{"formula": "CdTe-based alloy (ZnTe fraction: 50%, dopant: Li, doping level: 10^17.25/cm³, growth temp.: 1000 °C, anion share: 1)", "xc": "r²SCAN", "remark": "in holes, at the solubility limit", "log₁₀ of the upper limit on doping in cm⁻³": 20.50}